First-principles data

## PtHgIn (P3m1)
DFT (r2SCAN) results
DOS near E_F (about ±0.4 eV): 0.353 states/eV per atom

## Ti₄HgPbC₂ (P6̄m2), neutral Hg-on-Pb antisite defect, 32-site supercell
DFT (PBEsol) results
DOS near E_F (about ±0.4 eV): 0.507 states/eV per atom

## IrNiSi₂ (Pmm2), Sn substituting for Si (site 4 of 6), 8.33% Sn-doped
DFT (PBE) results
DOS near E_F (about ±0.4 eV): 0.326 states/eV per atom

## Co2ZrSi2 (Fmmm)
DFT (LDA) results
DOS near E_F (about ±0.4 eV): 0.575 states/eV per atom

## TaNbAl₆ (P4/mmm), Zn substituting for Al (next to 8 Al and 4 Ta), 16.7% Zn-doped
DFT (PBE) results
DOS near E_F (about ±0.4 eV): 0.303 states/eV per atom

## SnGeTe4, sheet
DFT (r2SCAN) results
DOS near E_F (about ±0.4 eV): 0.526 states/eV per atom

## NbV₃O₈ (C2/m), Ru substituting for Nb, 1 out of 4
DFT (PBEsol) results
DOS near E_F (about ±0.4 eV): 0.468 states/eV per atom
spin polarization around the Fermi energy: 76.16 %
total spin magnetic moment of the cell: 12.98 Bohr magnetons
maximum site-projected spin moment: 1.012 Bohr magnetons

## HgMnO3 (Pm-3m), neutral Hg-on-Mn antisite, 40-atom cell
DFT (LDA) results
remark: doubtful
DOS near E_F (about ±0.4 eV): 0.459 states/eV per atom
spin polarization around the Fermi energy: 59.26 %

## AgSn₂ (Fm3̄m), Ga substituting for Sn, 1 out of 16
DFT (PBEsol) results
remark: doubtful
DOS near E_F (about ±0.4 eV): 0.475 states/eV per atom

## MgAg₆Zn (P4/mmm), neutral Zn-on-Mg antisite defect, 32-site supercell
DFT (PBEsol) results
DOS near E_F (about ±0.4 eV): 0.285 states/eV per atom

## Ti₂GeSi₃ (C2)
DFT (r2SCAN) results
DOS near E_F (about ±0.4 eV): 0.332 states/eV per atom

## Zn₂CdSb₂P₄ (P4̄2m)
DFT (LDA) results
DOS near E_F (about ±0.4 eV): 0.227 states/eV per atom

## AgCuIn₄ (I422)
DFT (r2SCAN) results
DOS near E_F (about ±0.4 eV): 0.383 states/eV per atom

## FeCo (Pm3̄m)
PW91 results
remark: doubtful
DOS near E_F (about ±0.4 eV): 0.714 states/eV per atom
spin polarization around the Fermi energy: -54.49 %

## WGeSi (I4mm), -1% biaxial strain in the (001) plane
DFT (PBE) results
DOS near E_F (about ±0.4 eV): 0.217 states/eV per atom

## MoFe₃ (P6₃/mmc), neutral Mo-on-Fe antisite defect, 24-site supercell
DFT (PBEsol) results
DOS near E_F (about ±0.4 eV): 1.214 states/eV per atom
spin polarization around the Fermi energy: -6.20 %
total spin magnetic moment of the cell: 2.702 Bohr magnetons
maximum site-projected spin moment: 0.839 Bohr magnetons